Computed values

ordered Hf0.5Zr0.5O2 [Pc, No. 7], Y-on-Zr substitution paired with a N-on-O substitution (Y_{Zr}–N_{O}), polar orthorhombic phase, Hf and Zr in alternate (001) planes, charge +3, spin 1/2, on the O site with 1 Hf and 2 Zr at a mean 2.11 Å, about C1 symmetry, nucleus: O with 2 Hf at 2.06 to 2.36 Å and 2 Zr at 2.16 to 2.22 Å, 3.5 Å from the atom with the most spin | HSE06 hybrid DFT | smallest-magnitude principal value of the ¹⁷O hyperfine tensor: -1.41 MHz | ¹⁷O principal hyperfine coupling constant (middle by magnitude): -1.45 MHz | largest-magnitude principal value of the ¹⁷O hyperfine tensor: -5.99 MHz | core-polarization contribution to the ¹⁷O isotropic hyperfine coupling constant: 1.05 MHz
sinoite (Si2N2O), O-on-N antisite paired with a B-on-Si substitution (O_{N}–B_{Si}), charge 0, C1 symmetry, local vibrational mode: the 2nd highest of 2, in a phonon gap | r2SCAN meta-GGA (remark: its lab check passed, but had no case like this; may lie within the host's longitudinal optical band) | harmonic vibrational frequency shift on substituting ¹⁰B for the defect's ¹¹B: 3.8 1/cm
bare θ-TaN(0001), ending in Ta, O atom (bonded to 3 Ta of the surface) of reacted acetic acid (split into C2H3O (on Ta), O (on Ta) and H (on Ta)), coverage 1.12 per nm² | PBEsol ΔSCF on r²SCAN+rVV10 geometries (remark: its lab check passed, but had no case like this; the surface is metastable, as it has a lower form; other products may be lower) | E_B(O 1s) (E_F = 0, calibrated to one experimental line): 530.77 eV
interstitial H near the interface of HfO2 on GaN(0001), 1.2 Å into the GaN from interface 1, the Ga face, (0001), of GaN against HfO2, bonded to 1 N at charge +1, bonded to 1 Ga + 1 Hf at charge -1, Fermi level at the VBM of GaN, against H2 molecules | HISS (remark: one site in one model; its depth differs with its charge; not checked against measurements) | formation energy for a defect charge of -1: 3.43 eV
pristine monoclinic ZrO2(-111), Cl atom (bonded to Al) of intact adsorbed AlCl3, coverage 0.75 × 10¹⁴ cm⁻² | r²SCAN on r²SCAN+rVV10 geometries (remark: at best metastable, as a reacted form is lower) | ground-state q_Bader(Cl): -0.81 e | final-state Bader charge of Cl, including the core-hole charge: 0.04 e | Bader electrons gained by the adsorbate upon core-hole creation (overestimates the charge transfer): 0.12
(110) facet of MgF2, ligand transfer F* + SiCl3(CH3) → Cl* + SiFCl2(CH3), which hands Cl to a top Mg atom (originally bonded to 5 F), 1.58 nm² surface cell | RPBE//r²SCAN+rVV10 (remark: not checked against measurements; the ligand ends on another atom) | ΔE (most strongly bound state found → separated products): 0.15 eV
B diffusion along the coincidence interface of Ir(111) with Si-terminated 3C-SiC(111), matched at 4:3 surface cells, rotated by 30°, SiC strained by 1.9% and 1.9% | DFT (PBEsol) (remark: the same calculation in r2SCAN missed its lab check; an idealized interface) | diffusion activation energy along [-101], including any defect formation: 2.47 eV | diffusion activation energy along [1-21], including any defect formation: 2.47 eV | minimum activation energy over directions, referenced to bulk diffusion: -0.03 eV | Q_gb,min − Q_bulk + E_seg: -1.31 eV
MgCp2 adsorbed on Si(100)-(2×1), with one F on each dimer atom, coverage 0.85 per nm², intact | ωB97M-V//r²SCAN+rVV10 (remark: not checked against measurements) | adsorption energy (negative if bound): -0.43 eV
In-Ga-Zn oxide (amorphous, 1:1:2 metal atomic ratio), O atom (bonded to 1 Ga and 3 Zn; 3.10 Å from the defect) at interstitial H (charge -1; as a hydroxyl; nearest metals Zn at 2.5 Å, Zn at 2.5 Å, Zn at 2.7 Å, Ga at 2.8 Å and In at 3.1 Å) | r2SCAN meta-GGA (remark: such values missed their lab check; a learned potential made the glass; it may ionize in a larger cell; metals trap two of the electrons, and in HSE06 such forms are almost never as stable as charge +1; includes a lasting rearrangement of the glass) | electric quadrupole coupling constant C_Q of the O-17 nucleus: -3.46 MHz | electric-field-gradient (EFG) asymmetry η: 0.80
4H-SiC [P63mc, No. 186], Si-on-C antisite paired with a Mg-on-Si substitution (Si_{C}–Mg_{Si}), 4H polytype, charge +3, Cs symmetry, local vibrational mode: the highest of 4, mainly a stretch of C-Si, in a phonon gap | r2SCAN meta-GGA (remark: its lab check passed, but had no case like this) | harmonic vibrational wavenumber: 697 1/cm | ω_harm (defect ²⁸Si → ³⁰Si): 695 1/cm
prereaction complex for gas-phase formation of Ta(CH3O)2(OH)3 and CH3OH from Ta(CH3O)3(OH)2 and H2O by protonolysis, spin singlet | PW6B95-D3(BJ)//ωB97X-D3(BJ) (remark: not checked against measurements) | enthalpy change from the free reactants at 298 K: -39.7 kJ/mol
aqueous oxidation of the Si-Ge bond of SiH-Ge at a corner of a ten-atom cage cut from silicon and capped with H, as on a (111) face, with Si elsewhere (a cluster model of SiGe) by peracetic acid, microsolvated by 3 additional waters, 1 mol/L etchant, concerted oxidation | ωB97M-V/SMD//B3LYP-D4 (remark: this method missed its lab check; ωB97M-V's barriers for Ge and SiGe are far above those from measured etch rates) | largest free energy barrier at 25 °C measured from the reactants or any preceding minimum: 120.3 kJ/mol | log10 of the pseudo-first-order Eyring rate constant per bond in s⁻¹ at 25 °C and 1 mol/L etchant: -8.3 | base-10 logarithm of the second-order rate constant per bond in L/(mol·s) from the Eyring equation at 25 °C and infinite dilution: -8.3
gas-phase dissociation PMe2(OiPr) → PMe(OiPr) + CH3 | CCSD(T)//ωB97X-D3(BJ) (remark: not checked against measurements) | D_0: 3.02 eV
the gas-phase abstraction Al(CH3)3 + Br → Al(CH2)(CH3)2 + HBr | CCSD(T)//ωB97X-D3(BJ) | enthalpy of reaction at 298 K: 42.6 kJ/mol
α-cristobalite SiO2(101) with 4.9 single silanols per nm², reaction O-H* + SnMe(NMe2)3 → O-SnMe(NMe2)2* + HNMe2 (first ligand exchange), 1.63 nm² cell | r²SCAN+rVV10 (remark: not checked against measurements) | adsorption energy prior to reaction (negative values indicate binding): -1.35 eV | ΔE_rxn (separated reactants → separated products): -1.40 eV | reaction energy from separated reactants to separated products at the most favorable site found: -1.48 eV | reaction energy from isolated reactants to adsorbed products (before desorption): -2.03 eV | E_des of the gas-phase product: 0.63 eV
CpRh(CO)2/purge/O2/purge/H2/purge sequence for thermal ALD of Rh on Rh(100), doses: 10 Pa for 2 s then 100 Pa for 10 s then 100 Pa for 10 s, with 5 s purges | a mean-field microkinetic model on optB88-vdW//rev-vdW-DF2 (worse than guessing on published processes) (remark: this model missed its lab check; the precursor already loosens a ligand as it lands; the model has no sink for the precursor's carbon, so any that stays limits growth; no sign that the precursor is stable; saturation is unsure, as dense layers rebuild the surface) | ALD process window, max. temperature (50–400 °C scanned): 400 °C
Ni2Si [Pnma], Cl trapped at a vacancy of Ni, the lowest of the inequivalent Ni sites, Cl next to 8 Ni, one Si atom moved from its own site to a site of Ni, including the vacancy's formation, Cl taken from HCl with release of H2, removed Ni referred to the pure element | r²SCAN+rVV10 on rescaled r²SCAN geometries (remark: not checked against measurements) | energy of solution ΔE_sol (ZPE not included): 5.74 eV | solution energy including r2SCAN zero-point energy: 5.73 eV
pristine anatase TiO2(101), F atom (bonded to Mo; F-Mo 1.84 Å; one of 2 alike) of intact adsorbed MoF6, coverage 0.86 × 10¹⁴ cm⁻² | HSE06 ΔSCF on r²SCAN+rVV10 geometries (remark: its lab check passed, but had no case like this; at best metastable, as a reacted form is lower) | binding energy E_b of the fluorine 1s level with respect to the vacuum level of the surface without adsorbates (calibrated to one measured line): 690.44 eV
clean (0001) surface of Ti, reaction ZnEt2 → ZnEt* + Et* (dissociative adsorption), 1.19 nm² surface cell | r²SCAN+rVV10 (remark: this method missed its lab check on barriers; may bind too weakly, as it quenches the slab's magnetism in r2SCAN+rVV10; r2SCAN+rVV10's magnetism here may be an artefact) | activation energy from the adsorbed state: 0.55 eV
an S vacancy with added 2 H near the interface of amorphous HfO2 on monolayer MoS2, 1.5 Å into the monolayer MoS2 from interface 1 | r²SCAN+rVV10 (remark: one site in one model; one charge is only metastable; its depth differs with its charge; the same calculation in HSE06 missed its lab check) | defect level (0/-1) above the valence band edge of monolayer MoS2: 2.09 eV | defect level (-1/-2) above the valence band edge of monolayer MoS2: 2.25 eV
one F atom + pristine 1L-MoS2 (1H phase, no substrate) | RPBE-D3(0) on r²SCAN+rVV10 geometries (remark: r2SCAN+rVV10 missed the one such barrier measured; bonds of the sheet break open; partly strain, at r2SCAN+rVV10's lattice constant) | TS energy for crossing the sheet (free-atom reference): 2.08 eV | energy at the penetration saddle point, ½ F2 reference: 3.06 eV
gaseous ZnH(tBu), name: (tert-butyl)hydridozinc | binary-encounter-Bethe (BEB) theory on G0W0 levels//ωB97X-D3(BJ) (remark: not checked against measurements) | total electron-impact ionization cross section at 70 eV: 15.3 Å² | total electron-impact ionization cross section at 100 eV: 15.0 Å² | total electron-impact ionization cross section at 200 eV: 12.3 Å² | total electron-impact ionization cross section at 500 eV: 7.54 Å² | total electron-impact ionization cross section at 1000 eV: 4.71 Å²
elementary step HCOOH* → HCO* + OH* over Mo(110) in the presence of 2.7 preadsorbed CH2CHCH2 species per nm², surface cell area 1.12 nm² | harmonic transition-state theory on rev-vdW-DF2 (remark: this method missed its lab check on clean surfaces' barriers) | log10 k_fwd (s⁻¹) at 200 °C: 10.3 | log10 k_fwd (s⁻¹) at 300 °C: 10.9 | log10 k_fwd (s⁻¹) at 400 °C: 11.3
wurtzite AlN, Pd-on-Al substitution (Pd_{Al}), total spin moment of 2 μB in the +1 charge state and 3 μB in the 0 charge state | r2SCAN meta-GGA (remark: such values missed their lab check) | FWHM at 0 K of the luminescence from electron capture by a centre of charge +1: 0.46 eV
hafnon (HfSiO4), Y-on-Hf substitution paired with a B-on-Si substitution (Y_{Hf}–B_{Si}), charge -1, spin 1/2, about Cs symmetry, nucleus: Si with 4 O at 1.62 to 1.63 Å, 4.84 Å from the atom with the most spin | HSE06 hybrid DFT | site spin magnetisation (Voronoi-cell integration): 0.000 electrons
α-Al2O3 [R-3c, No. 167], O monovacancy paired with a Ge-on-Al substitution (V_{O}–Ge_{Al}), total spin moment of 1 μB in the +2 charge state and 0 μB in the +1 charge state | r2SCAN meta-GGA (remark: one charge is never the lowest (negative U); such energies were too low in their lab check) | vertical emission energy for radiative capture of an electron by the defect in charge state +2: 3.95 eV | vertical photoionization energy for hole emission from charge state +2: 3.20 eV
Mo adatom on a free-standing 1T-HfSe2 monolayer with a nearest-neighbour Se divacancy across the layer, one vacancy in the top and one in the bottom face, at the site with the largest binding energy | r²SCAN+rVV10 | normal distance to the central plane of the 2D layer: 1.55 angstrom | q_Bader(Mo): -0.46 e | local magnetic moment on the Mo atom from Hirshfeld partitioning: 1.15 μ_B | total magnetisation: 2 μ_B | shortest Mo–Se distance d_min: 2.53 angstrom | shortest Mo–Hf distance d_min: 2.65 angstrom
cubic diamond (C), substitutional Ba atom (Ba_{C}), -2 charge state, 1 × 10²⁰ defects per cm³, at 300 K within the relaxation time approximation, excluding scattering by free carriers | HSE06 (partly with r²SCAN force constants) + T-matrix and Boltzmann transport (remark: the same calculation in r2SCAN missed its lab check on dopants that give free carriers; from a small supercell, whose images affect the defect strongly) | upper cutoff frequency for 50% of the cumulative phonon thermal conductivity: 12 THz | phonon mean free path (MFP) at which cumulative κ reaches 50% of the total: 150 nm
interstitial O near the interface of Al2O3 on cation-terminated In0.5Ga0.5As(001), 5.8 Å into the amorphous Al2O3 from interface 1, the upper cation-terminated (001) face of In0.5Ga0.5As against Al2O3, bonded to 2 Al + 1 O at charge 0, bonded to 3 Al at charge -2, Fermi level at the VBM of In0.5Ga0.5As, against O2 molecules | r2SCAN meta-GGA (remark: one site in one model; includes a wider rearrangement of the stack; not converged with the cell's size; not checked against measurements) | formation energy for a defect charge of -2: -1.24 eV
monoclinic HfO2, F-on-O substitution paired with a Ba-on-Hf substitution (F_{O}–Ba_{Hf}), O site with 3 Hf ligands, mean bond length 2.08 Å, net spin moment 1 μB when the charge is -2 and 0 μB when it is -3 | DD-r²SCAN (remark: it has rearranged away from the named sites; one charge is never the lowest (negative U); such values missed their lab check) | relaxation energy in charge state -2, from the equilibrium geometry of charge state -3: 0.91 eV | HR factor, q = -2, starting at the q = -3 geometry: 25 | accepting-mode phonon energy ħΩ for charge state -2, along the -2/-3 configuration coordinate: 29 meV | relaxation energy in charge state -3, from the equilibrium geometry of charge state -2: 0.82 eV | HR factor, q = -3, starting at the q = -2 geometry: 21 | accepting-mode phonon energy ħΩ for charge state -3, along the -2/-3 configuration coordinate: 30 meV
sphalerite (ZnS), Au-on-Zn substitution (Au_{Zn}), total spin moment of 2 μB in the +1 charge state and 1 μB in the 0 charge state | r2SCAN meta-GGA (remark: from an extrapolated curve; such values missed their lab check) | relaxation energy in charge state +1, from the equilibrium geometry of charge state 0: 0.15 eV | HR factor, q = +1, starting at the q = 0 geometry: 10
Ta [Im-3m, No. 229], randomly distributed F interstitials, 3.0 defects per 100 lattice sites, static lattice, directionally averaged | LDA + Kubo-Greenwood on PBEsol geometries (remark: not checked against measurements) | ρ_res: 17.0 μΩ cm | residual resistivity per unit defect concentration: 5.7 μΩ cm per % of sites